Task: estimate the hybrid DFT (HSE06) result for PbTm2S4 [Pnma] (remark: 4f levels left out).
Answer: calculated E$_{g}$^dir 3.21 eV